{"formula": "cubic LaInF₆", "sg": "Fm3̄m", "case": "+1% biaxial strain in the (001) plane", "xc": "PET-MAD-S 1.6 (machine-learned potential)", "strain-induced change in total energy [meV per atom]": 2.473, "mean biaxial stress (tension positive) [GPa]": 1.836}
{"formula": "monoclinic AgCuGa₂Te₃S", "sg": "Cm", "case": "+3% biaxial strain in the (001) plane", "xc": "PET-MAD-S 1.6+D3(BJ) (machine-learned potential)", "strain-induced change in total energy [meV per atom]": 8.566, "mean biaxial stress (tension positive) [GPa]": 1.720}
{"formula": "orthorhombic InAl₄P₃As₂", "sg": "Imm2", "case": "-1.2% biaxial strain in the (001) plane", "xc": "SevenNet-l3i5 (machine-learned potential)", "strain-induced change in total energy [meV per atom]": 2.066, "mean biaxial stress (tension positive) [GPa]": -1.207}
{"formula": "orthorhombic Hf₂CrN₃", "sg": "Immm", "case": "+1.5% biaxial strain in the (001) plane, other dimensions held", "xc": "DFT-PBEsol", "remark": "doubtful: two programs disagree under PBEsol", "strain-induced change in total energy [meV per atom]": 8.901}
{"formula": "Ca2LaNbO6", "sg": "R3", "case": "+2% biaxial strain in the (0001) plane", "xc": "DFT-r2SCAN", "strain-induced change in total energy [meV per atom]": 8.777, "mean biaxial stress (tension positive) [GPa]": 4.806}
{"formula": "tetragonal MgC₂", "sg": "P4₂/mnm", "case": "+0.5% biaxial strain in the (001) plane", "xc": "DFT (LDA)", "strain-induced change in total energy [meV per atom]": 0.356, "mean biaxial stress (tension positive) [GPa]": 1.229}
{"formula": "orthorhombic Mg₃V₂O₈", "sg": "Cmce", "case": "+1% biaxial strain in the (001) plane, other dimensions held", "xc": "GAM", "strain-induced change in total energy [meV per atom]": 1.209, "mean biaxial stress (tension positive) [GPa]": 2.271}
{"formula": "CdTe", "case": "+1.6% uniaxial strain along [110], other dimensions held", "xc": "MACE-MPA-0 (machine-learned potential)", "strain-induced change in total energy [meV per atom]": 1.529, "longitudinal stress in uniaxial tension (+) or compression (−) [GPa]": 0.824}